{"formula": "In₂Te₃O₉", "sg": "Pnma, orthorhombic", "xc": "r²SCAN", "distance to the next valence band [eV]": 0.00}
{"formula": "NbMnGa2", "sg": "P4/mmm", "xc": "r²SCAN", "bulk modulus [GPa]": 132}
{"formula": "Al₂Pt", "sg": "Pnma, orthorhombic", "xc": "r²SCAN", "reflectance (450 nm) [%]": 47, "reflectance (550 nm) [%]": 46, "reflectance (633 nm) [%]": 48, "reflectance (650 nm) [%]": 48}
{"formula": "NbV4W3", "sg": "Pmmm", "xc": "r²SCAN", "electrons per atom (filled shells, Nb 4d)": 4.4, "band centre from the Fermi level (filled shells, Nb 4d) [eV]": -1.89, "electrons per atom (filled shells, V 3d)": 3.9, "band centre from the Fermi level (filled shells, V 3d) [eV]": -1.51, "electrons per atom (filled shells, W 5d)": 5.1, "band centre from the Fermi level (filled shells, W 5d) [eV]": -2.15}
{"formula": "V3AsTe3", "sg": "P63/m", "xc": "r²SCAN", "theoretical least direct gap [eV]": 0.44, "theoretical band gap with spin-orbit coupling [eV]": 0.22}
{"formula": "SnMg₇", "sg": "I4/mmm, tetragonal", "xc": "r²SCAN", "states at the Fermi level per eV per atom of its element (Sn 5s)": 0.041, "states at the Fermi level per eV per atom of its element (Sn 5p)": 0.30}
{"formula": "Eu₂TeI₂", "sg": "P3̄m1, trigonal", "xc": "r2SCAN+rVV10", "net moment [μB per atom]": 2.80}
{"formula": "Ta6Nb5", "sg": "C2/m", "xc": "r²SCAN", "unscreened plasma energy of free electrons [eV]": 7.09, "least unscreened plasma energy over polarisations [eV]": 6.83, "plasmonic quality −ε1/ε2 at 633 nm": 0.28, "sunlight absorbed by an opaque piece [%]": 31, "daylight through a 10 nm film [%]": 33, "mean interband ε2 from 800 to 2500 nm": 14}
{"formula": "Cr5Ir6Al", "sg": "Immm", "xc": "r²SCAN", "mean Bader basin volume (Cr) [Å³]": 9.4, "mean Bader basin volume (Ir) [Å³]": 18.7, "mean Bader basin volume (Al) [Å³]": 4.2}
{"formula": "MnZrSi", "sg": "P4/nmm, tetragonal", "xc": "r²SCAN", "nearest neighbours (Mn–Si) [Å]": 2.50, "nearest neighbours (Zr–Si) [Å]": 2.77}
{"formula": "Ti2PdAu2", "sg": "Cmcm", "xc": "r²SCAN", "elastic constant (C11) [GPa]": 253, "elastic constant (C12) [GPa]": 121, "elastic constant (C13) [GPa]": 108, "elastic constant (C22) [GPa]": 254, "elastic constant (C23) [GPa]": 105, "elastic constant (C33) [GPa]": 246}
{"formula": "MoWRb₂N₄", "sg": "I4̄, tetragonal", "xc": "r²SCAN", "energy of formation [eV per atom]": -0.56}